Computed values

[PBEsol+DMFT] ordered MnP0.5As0.5 (space group Pmn21), neutral P_{Mn} (site 2 of 2), simulation box of 32 atoms: maximum long-time d-shell magnetic moment in the paramagnetic phase = 1.750 μB, max. instantaneous d moment = 2.442 μB
[r2SCAN+rVV10] (001)-oriented Zr3Al2O surface (space group P4132), 3.7-Å-thick slab: DOS near EF (about ±0.2 eV) = 0.841 states/eV per atom
[HISS] In3Te4 (space group R-3m): DOS near EF (about ±0.4 eV) = 0.184 states/eV per atom
[PBEsol] Sc2FePt, (110) film, about 11 Å thick: DOS near EF (about ±0.2 eV) = 0.941 states/eV per atom, spin polarization ratio near the Fermi energy = -50.60 %, largest atomic spin magnetic moment = 2.025 μB
[SevenNet-l3i5 (machine-learned potential)] double perovskite Sr2AlTaO6 (space group Fm-3m), Bi substituting for Ta, 1 in 4 (remark: doubtful): substitution energy = 8.60 eV
[PBEsol] Ca4Pt3 (space group R-3m), neutral V_{Ca} (5-fold site), platinum-rich, 28 atoms/cell: defect formation enthalpy ΔHf = 0.95 eV
[PBEsol] Sr3Nb4O12 (space group Im-3), Ta_{Nb}, 1 out of 8: DOS near EF (about ±0.4 eV) = 0.174 states/eV per atom
[r²SCAN] Co3Ag2Cu2 (space group R3m), Ni_{Cu} (site 2 of 2), 12.5% Ni doping: a-axis length = 2.636 Å, unit-cell edge length c = 45.31 Å, mean dopant-site bond length (CN = 12) = 2.622 Å, change in average atomic volume = -0.312 %
[HSE06+D3(BJ)] ordered W0.2Mo0.8S2 (space group Cm), 2D sheet, 2-layer-thick film: calculated electronic band gap = 1.67 eV; vs experiment: W0.2Mo0.8S2 (alloy): optical gap = 1.82 eV (band-gap emission energy, mechanically exfoliated monolayer, photoluminescence)
[r2SCAN+D3(BJ)] (100)-oriented YAu2Al2 surface (space group I4/mmm), 10.2-Å-thick slab (remark: doubtful): DOS near EF (about ±0.2 eV) = 0.568 states/eV per atom
[rVV10] SnS2 (space group P42/nmc): shear modulus (VRH average) = 14.01 GPa, Young's modulus E in the Hill approximation = 36.55 GPa, C11 = 93.69 GPa, C12 = 8.01 GPa, C13 = 21.02 GPa, C33 = 28.81 GPa
[LDA] Ag2In2S3Te (space group C2), P substituting for S (site 2 of 2), 1 in 12 (remark: doubtful: it includes the strain energy of another functional's geometry): substitution energy = 1.73 eV
[PBEsol] LaCoGa6 (space group P4/mmm), Ge_{Ga} (next to 2 Co and 3 Ga), 1 out of 24: substitution energy = 0.14 eV
[r2SCAN+D3(BJ)] Lu6IrO12 (space group R-3): largest atomic spin magnetic moment = 1.376 μB
[r²SCAN] Ni8Al (space group I4/mmm) (remark: doubtful: it includes the strain energy of another functional's geometry): formation enthalpy = -0.17 eV atom⁻¹
[MS1] (11-20)-oriented ordered In0.2Al0.8As0.2Sb0.8 surface (space group R3m), 4.3-Å-thick slab: VBM depth below vacuum = 5.37 eV
[r²SCAN] PtPd5GeSi2 (space group Amm2), (010) surface, 11.2 Å film: average distance from each atom to its closest neighbor = 2.399 Å, slab thickness d between the centres of the outermost atoms = 9.565 Å, shortest interatomic distance d_min = 2.324 Å
[r²SCAN] A15 Ti3Ir, Re_{Ti}, 1 out of 24: DOS near EF (about ±0.4 eV) = 1.143 states/eV per atom
[optB86b-vdW] Fe5Pt2PdNi2 (space group P4/mmm): DOS near EF (about ±0.4 eV) = 0.874 states/eV per atom, spin polarization ratio near the Fermi energy = -52.42 %, largest atomic spin magnetic moment = 2.823 μB
[MACE-MPA-0 (machine-learned potential)] Ta5Ru3 (space group P4/mmm) (remark: doubtful: the cell is unstable against strain in DFT): C44 = 85.22 GPa, Poisson's ratio νH in the Hill approximation = 0.386, longitudinal wave velocity of the polycrystalline aggregate = 4.752 km s⁻¹, transverse wave speed cT in a polycrystalline solid = 2.045 km s⁻¹, elastic Debye temperature θD = 270.6 K
[PBEsol] Au2AgIn2Sn (space group P-4m2), Bi_{Sn}, 1 out of 4: DOS near EF (about ±0.4 eV) = 0.345 states/eV per atom
[LDA] CuAgZnSiS4 (space group I-4) (remark: doubtful: it includes the strain energy of another functional's geometry): enthalpy of mixing ΔH_mix from the I-4 end members Cu2ZnSiS4 and Ag2ZnSiS4 = -0.916 meV/atom
[r2SCAN+SOC] Hf2NbTi2C5 (space group R-3m), neutral V_{Ti}, supercell size: 40 atoms, reference: pure elements (remark: doubtful: it includes the strain energy of another functional's geometry): defect formation enthalpy ΔHf = 8.35 eV
[r²SCAN] Nb2W2Mo3C7 (space group P3m1), P_{C} (site 1 of 7), 4.76% P doping: a-axis length = 2.965 Å, unit-cell edge length c = 20.03 Å, mean dopant-site bond length (CN = 6) = 2.337 Å, change in average atomic volume = 1.853 %